Simulation summary

With r²SCAN, we obtain for Mn2Ti3GaS8 (R-3m) (on the lattice of Mn2Cr3GaS8) (remark: doubtful) a GH of 24.84 GPa, a Young's modulus (Voigt–Reuss–Hill average) of 68.42 GPa, a C11 of 123.2 GPa, a C12 of 63.73 GPa, a C13 of 78.90 GPa and a C33 of 158.9 GPa.
With GGA-PBEsol, we obtain for TiNbCu4Al2 (P4/mmm, tetragonal) (biaxial ε∥ = +2%, (001) plane) a mean atomic volume of 13.6 Å^3/atom.
Calculations on Mo4NiGaS8 (F-43m, cubic) (lattice fixed to that of Cr4NiGaS8) with MACE-MPA-0 (machine-learned potential) yield a GH of 48.89 GPa, a Young's modulus (Voigt–Reuss–Hill average) of 129.2 GPa, a C11 of 176.5 GPa, a C12 of 93.01 GPa, a C44 of 54.34 GPa and a ν_VRH of 0.322.
With r²SCAN, we obtain for Zr2Mo2C3 (R-3m) a DOS within ~0.2 eV of EF of 0.441 states/eV per atom.